Computed values

According to r²SCAN, ThWN3 (Pm-3m) has a shear modulus of 122 GPa and a modulus of elasticity of 322 GPa.
At the r²SCAN level, Ba₃NaO₂ (Pmmn, No. 59) (wavelength: 633, thickness: 10) shows a reflectance difference between polarizations at 633 nm of 27 points, a mean absorption cross section per unit volume of a small sphere in water at wavelengths from 400 to 700 nm of 32.8 μm² per μm³, a mean absorption cross section per unit volume of a small sphere in water at wavelengths from 700 to 1350 nm of 24.5 μm² per μm³ and a ⟨ε2^inter⟩ (λ = 800–2500 nm) of 9.0.
At the r²SCAN level, HfPtO₄ (P2/c, No. 13) shows a formation energy from the elements of -2.1 eV/atom.
According to HSE06, MgNiO2 (P4/mmm) (temperature: 300, grain: 20) (remark: without scattering by spins) has a lattice thermal conductivity along the most conductive direction at 300 K from the Boltzmann transport equation with HSE06 of 44.38 W/m·K, an isotopically pure mean κL at 300 K (HSE06, BTE) of 45.41 W/m·K, a κ_lat (a axis, 300 K, HSE06 BTE) of 44.38 W/m·K, a lattice thermal conductivity along the b axis at 300 K from the Boltzmann transport equation with HSE06 of 44.38 W/m·K and a c-axis κl at T = 300 K obtained by solving the BTE at the HSE06 level of 40.66 W/m·K.
According to r²SCAN, Be₁₃Cu₂Te₁₄ (001) (Pm, No. 6) (remark: may be polar) has an E_surf of 0.4 J/m2.
According to r²SCAN, ZnHgMgP₂ (101) (I4₁/acd, No. 142) (remark: may be polar) has an E_surf of 0.6 J/m2.
According to r2SCAN, from the optical spectrum, Ba2C3 (I-43d) has a free-carrier plasma energy of 1.17 eV.
At the HSE06 level, Mg3BN3 (P63/mmc) shows a calculated band gap of 2.6 eV.